First-principles data

Pb3SnSe3Te in Amm2 by DFT (r2SCAN) -> volume per atom 30.2 A^3/atom
Sc6TeO12 in R-3, at 8 GPa by evGW@r2SCAN -> calculated min. direct gap 7.061 eV, median optical transition energy 11.66 eV